When a C atom (bonded to H, N and 2 C; C-N 1.46 Å, C-C 1.52 to 1.53 Å) of gaseous N,N'-diisopropylformamidine (HiPr-fmd) (isolated molecule) is calculated with HSE06 ΔSCF on r2SCAN+rVV10 geometries, the C 1s ionization potential (IP, relative to vacuum, aligned to one experimental line) is 291.55 eV and the ΔBE(C 1s) vs. gas-phase CH$_{4}$ (reference C bonded to 4 H) is 0.71 eV.
We ran PBEsol ΔSCF on r2SCAN+rVV10 geometries on a C atom (bonded to H, O and C, and to Mo of the surface) of intact adsorbed benzaldehyde on Mo(110), with half a layer of O in threefold hollows (2×1) (coverage 0.89 per nm²) (remark: its lab check passed, but had no case like this) and found that its carbon 1s electron binding energy below the Fermi level after calibration against a single experimental peak is 284.38 eV.
We ran HSE06 ΔSCF on r2SCAN+rVV10 geometries on a C atom (in C5H15N2Si; bonded to 3 H and Si) of the adsorbed product of the step N-H* + SiMe2(NMe2)2 → N-SiMe(NMe2)2* + CH4 on β-Si$_{3}$N$_{4}$ (0001) with surface densities of 6.0 nm⁻² for NH$_{2}$ and 6.0 nm⁻² for NH (coverage 0.67 per nm²) (remark: its lab check passed, but had no case like this; the product may have lower forms) and found that its C 1s BE (vs. E$_{vac}$ of the adsorbate-free surface, one-point calibration to experiment) is 288.23 eV.
When a C atom (bonded to H, 2 C and Zr; one of 5 alike) of intact adsorbed ZrCp(NMe2)3 on clean Ir(111) (coverage 0.98 per nm²) is calculated with PBEsol ΔSCF on r2SCAN+rVV10 geometries (remark: its lab check passed, but had no case like this; at best metastable, as a reacted form is lower; the hole is probably overscreened in this small cell; a charge-transfer final state, so the main line may lie higher), the carbon 1s electron binding energy below the Fermi level after calibration against a single experimental peak is 285.01 eV.